DFT results

Calculations on a neutral In vacancy (next to 3 As and 1 Sb) in In3AlAs3Sb in Pmm2 (32-atom cell) with r²SCAN+D4 yield a computed largest spacing between adjacent energy levels near the Fermi level of 0.306 eV and a computed energy of the lowest unoccupied state relative to the highest occupied state of 0.000 eV.

With DFT (r2SCAN), we obtain for Co₄NiPtW₂ in Cmmm, no. 65 a volume per atom of 12.1 Å³/atom.

With r²SCAN+SOC, we obtain for a (110)-oriented surface of HfIrMoZr in F4̄3m, no. 216 (9.2 Å thick layer) an E_vac − EF of 4.31 eV.

With rVV10, we obtain for Hf2Ta2TeSe in Imma a D(E) averaged from about 0.4 eV below to about 0.4 eV above EF of 0.633 states/eV per atom and a mixing energy relative to HfTaSe and HfTaTe in the P4/nmm structure of 1.230 meV/atom.

Calculations on Cs₂I₆K₃Na in Cm, no. 8 with DFT (r2SCAN) yield a volumetric mass density of 3.442 g/cm³, a ⟨dNN⟩ of 3.516 Å, an a-axis lattice constant of 26.78 Å, a unit-cell edge length b of 5.064 Å, a c-axis length of 8.788 Å and a lattice angle β of the conventional cell of 109.0 deg.

With sX-LDA, we obtain for double perovskite CoNbO₆Sr₂ in Fm3̄m, no. 225 a computed largest spacing between adjacent energy levels near the Fermi level of 4.250 eV and a computed energy of the lowest unoccupied state relative to the highest occupied state of 4.250 eV.

With DFT-PBEsol, we obtain for a neutral Zn vacancy in AuCu5Zn2 in Pbam (32-atom cell, from the pure elements) a defect formation enthalpy ΔHf of 1.36 eV.

With DFT (LDA), we obtain for a (11-20) film of CTa₂ (ca. 8 Å thick, outermost tantalum exchanged for chromium) an E_vac − EF of 4.47 eV.

With optB86b-vdW, we obtain for a neutral Ca vacancy (site 2 of 4) in Ca7Sn2GeN2 in Cmmm (24-atom cell, from the pure elements) (remark: doubtful: it includes the strain energy of another functional's geometry) a defect formation enthalpy ΔHf of 2.75 eV.

Calculations on Ge(Si) in vanadium disilicide in I4/mmm, no. 139 (sublattice concentration 1/18) with DFT (LDA) (remark: doubtful: it includes the strain energy of another functional's geometry) yield a substitution energy E_sub of 0.59 eV.

Calculations on InS₃Y₄ in I4/mmm, no. 139 with DFT (r2SCAN) yield a K0 of 79 GPa.

Calculations on Zn(Cu) in auricupride (AuCu₃) (sublattice concentration 1/24) with r²SCAN+rVV10 (remark: doubtful) yield a substitution energy E_sub of -0.32 eV.

With rMS-RPBEl, we obtain for neutral Hᵢ in zinc-blende beryllium polonide (32-atom simulation cell) a computed largest spacing between adjacent energy levels near the Fermi level of 0.761 eV and a computed energy of the lowest unoccupied state relative to the highest occupied state of 0.761 eV.

Calculations on a (112̄0)-oriented surface of NiSi₂Sr in R3m, no. 160 (9.7 Å thick layer) with r²SCAN+rVV10 (remark: doubtful) yield a D(E) averaged from about 0.2 eV below to about 0.2 eV above EF of 0.463 states/eV per atom.

With PBEsol+D3, we obtain for As₆Ga₇N in I4̄m2, no. 119 a computed energy of the lowest unoccupied state relative to the highest occupied state of 0.134 eV.

Calculations on the (001) surface of Sc4BBi2 in I4/mmm (15.0 Å film) with DFT (LDA) yield a D(E) averaged from about 0.2 eV below to about 0.2 eV above EF of 0.756 states/eV per atom.

With DFT-PBEsol, we obtain for GeHgSe in Pmn2₁, no. 31 an a-axis lattice constant of 3.747 Å, a unit-cell edge length b of 7.104 Å, a c-axis length of 5.574 Å, a volumetric mass density of 7.883 g/cm³, a ⟨dNN⟩ of 2.719 Å and a shortest interatomic distance of 2.589 Å.

Calculations on In(Ga) in GaGeLaRh₂ in I4mm, no. 107 (sublattice concentration 1/5) with DFT (r2SCAN) yield a D(E) averaged from about 0.4 eV below to about 0.4 eV above EF of 0.482 states/eV per atom.

With hybrid DFT (HSE06), we obtain for a neutral Nb-on-Ta antisite in TaNb7 in I4/mmm (32-atom cell) a D(E) averaged from about 0.4 eV below to about 0.4 eV above EF of 1.208 states/eV per atom.

Calculations on Ga(Sn) in Pt₂SnU in P6₃/mmc, no. 194 (sublattice concentration 1/8) with DFT-PBEsol yield a D(E) averaged from about 0.4 eV below to about 0.4 eV above EF of 1.643 states/eV per atom, a spin polarisation of the electronic states near the Fermi level of 40.28 %, a net spin magnetic moment per cell of 10.79 μB and a largest single-site spin moment (m_max) of 1.306 μB.

With MS-B86bl, we obtain for B₃HfN₂Zr₅ in Cm, no. 8 a computed Eg of 0.00 eV.

Calculations on BeCd4SeS4 in P1 with DFT (r2SCAN) yield a vt (polycrystal) of 2.174 km/s and an elastic Debye temperature θD of 254.4 K.

Calculations on neutral Znᵢ in Hg₂S₄SeZn₃ in I4̄m2, no. 119 (supercell size: 30 atoms, reference: pure elements) with SOGGA11 (remark: doubtful: it includes the strain energy of another functional's geometry) yield a defect formation enthalpy ΔHf of 1.95 eV.

Calculations on a (112̄0)-oriented surface of C₂SSeTi₄ in P6̄m2, no. 187 (6.4 Å thick layer) with hybrid DFT (HSE06) yield an E_vac − EF of 3.95 eV.